{"formula": "zinc indium gallium oxide ZnInGaO4", "sg": "R3m", "case": "Ca_In, ordered model, charge -1", "xc": "DFT-r2SCAN", "Ca off-centering distance d_off [angstrom]": 0.05}
{"formula": "zinc-blende GeSi", "sg": "F-43m", "case": "Ca on Si's site, ordered model, neutral, Ca relaxed off the site", "xc": "DFT-r2SCAN", "remark": "rough, as its electronic state depends on the k-points", "Ca off-centering distance d_off [angstrom]": 0.88}